DFT results

Task: estimate the an estimate of Ce³⁺'s light (r2SCAN+U ΔSCF and a learned potential's force constants) result for ordered Li₄Sr₁.₅Ca₁.₅Si₂N₆ in P1.
Answer: estimated Stokes shift of Ce³⁺ 0.34 eV and estimated width of each of Ce³⁺'s two emission bands at 300 K 247 meV